DFT results

transition-state theory on HSE06-D3(BJ)//r²SCAN+rVV10 predicts that the reaction N-H* + SnCl4 → N-SnCl3* + HCl on amorphous Si3N4 with 4.3 NH2 and 4.3 NH per nm² (1.16 nm² cell, gas at 10 Pa) (remark: not checked against measurements; its edge-sharing tetrahedra may be unusually reactive; one patch of a glass that a learned potential made; the slab has a lower form) has an Arrhenius activation energy for desorption of the gaseous product at 250 °C of 0.37 eV and a log10 of the first-order rate constant for desorption of the gaseous product in s⁻¹ at 250 °C of 11.3.
RPBE-D3//r²SCAN+rVV10 predicts that H$_2$S adsorbed on the α-quartz SiO$_2$ (0001) surface (9.7 geminal silanols nm⁻²) (0.70 intact molecules per nm²) (remark: the same calculation in r2SCAN+rVV10 missed its lab check) has an energy of adsorption, negative when adsorption is favorable of -0.21 eV.